First-principles data

triclinic ordered Mo0.5W0.5O3 (P-1, triclinic); r2SCAN+rVV10; average distance from W to its 4 nearest neighbors: 1.847 Å